First-principles data

At the LDA level, ScAlN₂ (R3m) (+2% biaxial strain in the (0001) plane) shows a strain energy of 9.353 meV atom⁻¹ and an avg. in-plane stress (+ = tension) of 6.446 GPa.